1. Pd₂Au₃NiIn₃ (P-62m), at 5 GPa: LDA electronic density of states near the Fermi level (within about 0.2 eV) 0.384 states/eV per atom
2. C₁₆H₁₂N₈Se₂ (P-1), at 1.5 GPa: rVV10 (remark: doubtful) electron effective mass m* 5.28 mₑ
3. table salt (R3m), -1.5% biaxial strain in the (11-20) plane: r²SCAN cell length a 4.384 angstrom, unit cell dimension c 40.81 angstrom, mass per unit volume 1.683 g/cm3, nearest-neighbor distance averaged over all atoms 2.657 angstrom, d_min(Cl–first shell) 2.647 angstrom, maximum first-shell bond length around chlorine 2.688 angstrom; vs measured: unstrained NaCl (rock salt, Fm-3m): density = 2.17 g/cm³
4. SnGeS₄ (P-42c): PBEsol mass per unit volume 3.584 g/cm3, nearest-neighbor distance averaged over all atoms 2.265 angstrom, cell length a 5.613 angstrom, unit cell dimension c 9.400 angstrom, mean distance d_avg of the 2 nearest atoms from the S site 2.328 angstrom
5. SnSi₆C₂Ge₅ (R3m), at 3 GPa: GFN1-xTB (tight binding) computed band gap 0.00 eV
6. ZrTeS2 (Pm), +3% biaxial strain in the (001) plane: rev-vdW-DF2 electronic density of states near the Fermi level (within about 0.2 eV) 0.112 states/eV per atom, strain energy 11.19 meV/atom, direction-averaged in-plane stress σip (positive for tension) 1.913 GPa
7. Ga₅AlP₂Sb₄ (C2), -1.6% biaxial strain in the (001) plane: r²SCAN volume 25.2 Å^3/atom
8. h-ZrRuP (P-62m): r²SCAN (remark: doubtful: the average over energy may be far from the value at the Fermi level itself, and can even change the other way) electronic density of states near the Fermi level (within about 0.2 eV) 0.611 states/eV per atom
9. Na2LiCoH6 (P-3m1): PBEsol frequency of the lowest Γ-point optical mode (negative values denote imaginary frequencies) 141.8 cm^-1
10. Ba₂BiSb₃Se₈ (Cm): r2SCAN50 computed minimum direct band gap 3.080 eV
11. Ti₃CrTe₆ (R-3): r²SCAN transverse sound velocity vt of the polycrystalline aggregate 2.166 km s⁻¹, θD^el 240.3 K
12. HfTiZr₂O₂ (Pm), Pm order with 62% unlike pairs: r²SCAN cell length a 5.112 angstrom, b-axis lattice constant 3.186 angstrom, unit cell dimension c 5.504 angstrom, mass per unit volume 8.166 g/cm3, nearest-neighbor distance averaged over all atoms 2.253 angstrom